formula & system & functional & remark & minimum P-Ir distance [Å] & Bader charge of the P solute [e] & normal expansion relative to the clean grain boundary [Å] \\
\hline
P at the Σ9 (114)[1$\bar{1}$0] symmetric tilt grain boundary in fcc Ir & occupying Ir lattice sites, 0.8 solutes per nm² & DFT-r2SCAN & a lower structure may exist & 2.31 & 0.31 & -0.01 \\